Simulation summary

According to phonons alone in r2SCAN, at 300 K, GaPtLi$_{2}$ (F-43m) has a mean free path of conduction electrons at 300 K with the r2SCAN meta-GGA of 10.7 nm.